DFT results

| crystal | space group | case | method | mean isomer shift δ with respect to InSb [mm/s] |
|---|---|---|---|---|
| Hf₂CoIrSb₂ | No. 6 | 121Sb Mössbauer parameters | DFT (r2SCAN) | 2.97 |
| SmNiSb₂ | No. 129 | 121Sb Mössbauer parameters | DFT (r2SCAN) | 0.23 |
| ZnTiSb2O6 | P1 | 121Sb Mössbauer spectrum | DFT (r2SCAN) | -5.37 |
| Hf₂ZrPd₄Sb₄ | No. 121 | 121Sb Mössbauer parameters | DFT (r2SCAN) | 1.82 |
| SrCuSbS3 | Pbam | 121Sb Mössbauer spectrum | DFT (r2SCAN) | -3.77 |
| BaPt₄Sb₆ | No. 15 | 121Sb Mössbauer parameters | r²SCAN+rVV10 | 0.33 |
| La₂Ni₃AuSb₄ | No. 115 | 121Sb Mössbauer parameters | DFT (r2SCAN) | 1.06 |
| MnSb₄Se₇ | No. 8 | 121Sb Mössbauer parameters | r²SCAN+rVV10 | -6.44 |
| Ba7Ga4Sb9 | Pmmn | 121Sb Mössbauer spectrum | r²SCAN+rVV10 | 0.34 |
| La₆Sb₃AsS₂ | No. 12 | 121Sb Mössbauer parameters | r²SCAN+rVV10 | 1.11 |
| Hf₂SnSb₃ | No. 115 | 121Sb Mössbauer parameters | DFT (r2SCAN) | 0.45 |
| La₃ZrSb₅ | No. 193 | 121Sb Mössbauer parameters | r²SCAN+rVV10 | 0.32 |
| 6H-B Ba₃NiSb₂O₉ | - | 121Sb Mössbauer parameters | DFT (r2SCAN) | 7.66 |
| Ba3Ga2Sb4 | C2/c | 121Sb Mössbauer spectrum | r²SCAN+rVV10 | 0.63 |
| Ca₂Pt₄CuSb₃ | No. 115 | 121Sb Mössbauer parameters | DFT (r2SCAN) | 2.06 |
| Hf2Rh2BiSb | Pm | 121Sb Mössbauer spectrum | DFT (r2SCAN) | 2.72 |
| Ti₁₀CoSb₅ | No. 97 | 121Sb Mössbauer parameters | DFT (r2SCAN) | 2.35 |
| La₂Pt₄CuSb₃ | No. 115 | 121Sb Mössbauer parameters | DFT (r2SCAN) | 2.20 |
| La₂MnNi₃Sb₄ | No. 115 | 121Sb Mössbauer parameters | DFT (r2SCAN) | 1.35 |
| InSb2Se | Cm | 121Sb Mössbauer spectrum | r²SCAN+rVV10 | -2.52 |
| Sb₆O₁₃ | No. 44 | 121Sb Mössbauer parameters | DFT (r2SCAN) | 3.14 |
| Yb₂CdSb₂ | No. 36 | 121Sb Mössbauer parameters | r²SCAN+rVV10 | 1.14 |
| K₂CdSb₂ | No. 12 | 121Sb Mössbauer parameters | r²SCAN+rVV10 | -0.07 |
| MgSb3 | Pmm2 | 121Sb Mössbauer spectrum | r²SCAN+rVV10 | -1.67 |